At the B2GP-PLYP-D3(BJ)//ωB97X-D3(BJ) level, the gas-phase ion-pair formation e⁻ + TiCl3(SMe) → TiCl3⁻ + SMe⁺ + e⁻ (remark: not checked against measurements) shows a thermochemical threshold at 0 K of 10.08 eV. At the B2GP-PLYP-D3(BJ)//ωB97X-D3(BJ) level, the gas-phase dissociative ionization e⁻ + CF3COF → CF3CO⁺ + F + 2 e⁻ (parent molecule: trifluoroacetyl fluoride) (remark: this method's mean absolute error is over its lab check's limit) shows a thermochemical threshold at 0 K of 13.58 eV. According to B2GP-PLYP-D3(BJ)//ωB97X-D3(BJ), the gas-phase dissociative ionization e⁻ + MgCl(OiPr) → Mg(OiPr) + Cl⁺ + 2 e⁻ (remark: not checked against measurements) has a thermochemical threshold at 0 K of 17.59 eV. At the B2GP-PLYP-D3(BJ)//ωB97X-D3(BJ) level, the gas-phase dissociative ionization e⁻ + TiCp(NH2) → Ti(NH2) + Cp⁺ + 2 e⁻ (remark: not checked against measurements) shows a thermochemical threshold at 0 K of 12.70 eV. According to B2GP-PLYP-D3(BJ)//ωB97X-D3(BJ), the gas-phase dissociative electron attachment e⁻ + CF2CFCF2 → CF2=C=CF2⁻ + F (parent molecule: pentafluoroallyl radical) (remark: not checked against measurements) has a thermochemical threshold at 0 K of 2.09 eV. According to ωB97M-V//ωB97X-D3(BJ), the gas-phase dissociative electron attachment e⁻ + MoCpCl(CO) → MoCl(CO)⁻ + Cp (remark: not checked against measurements) has a thermochemical threshold at 0 K of 2.47 eV. According to ωB97M-V//ωB97X-D3(BJ), the gas-phase dissociative electron attachment e⁻ + Si(OH)(OMe)2 → Si(OH)(OMe) + OCH3⁻ (remark: not checked against measurements) has a thermochemical threshold at 0 K of 1.15 eV. According to r2SCAN-D4//ωB97X-D3(BJ), the gas-phase dissociative electron attachment e⁻ + POF2 → POF + F⁻ (remark: not checked against measurements) has a thermochemical threshold at 0 K of 0.24 eV. According to CCSD(T)//ωB97X-D3(BJ), the gas-phase ion-pair formation e⁻ + P(NMe2) → P⁻ + NMe2⁺ + e⁻ (remark: not checked against measurements; spin-contaminated; a ground state's spin is unsure; the ion is taken intact, though it has a lower isomer) has a thermochemical threshold at 0 K of 11.03 eV. At the CCSD(T)//ωB97X-D3(BJ) level, the gas-phase dissociative electron attachment e⁻ + MnMe(CO)2 → Mn(CO)2 + CH3⁻ (remark: not checked against measurements; a large triples correction; spin-contaminated) shows a thermochemical threshold at 0 K of 2.18 eV. According to ωB97M-V//ωB97X-D3(BJ), the gas-phase dissociative ionization e⁻ + LuH → Lu + H⁺ + 2 e⁻ (remark: not checked against measurements; includes a large, rough spin-orbit shift; an atom's spin-orbit lowering may be too small) has a thermochemical threshold at 0 K of 16.60 eV. At the ωB97M-V//ωB97X-D3(BJ) level, the gas-phase dissociative ionization e⁻ + CH2FCF3 → CF3CH2 + F⁺ + 2 e⁻ (parent molecule: 1,1,1,2-tetrafluoroethane) shows a thermochemical threshold at 0 K of 22.15 eV. According to CCSD(T)//ωB97X-D3(BJ), the gas-phase DEA channel Rh(C2H4)(CO) + e⁻ → Rh(C2H4)⁻ + CO (remark: not checked against measurements) has a thermochemical threshold at 0 K of 1.15 eV. At the CCSD(T)//ωB97X-D3(BJ) level, the CrBr⁻ + Br dissociation channel of electron attachment to an isolated CrBr2 molecule (remark: not checked against measurements; a ground state's spin is unsure) shows a thermochemical threshold at 0 K of 2.04 eV. At the CCSD(T)//ωB97X-D3(BJ) level, dissociative ionization of gaseous MoCl2(CO) into MoCl(CO) + Cl⁺ + 2 e⁻ by electron impact (remark: not checked against measurements; a ground state's spin is unsure) shows a thermochemical threshold at 0 K of 16.38 eV. According to r2SCAN-D4//ωB97X-D3(BJ), the Mg(NH2)⁻ + Br dissociation channel of electron attachment to an isolated MgBr(NH2) molecule (remark: not checked against measurements) has a thermochemical threshold at 0 K of 3.29 eV.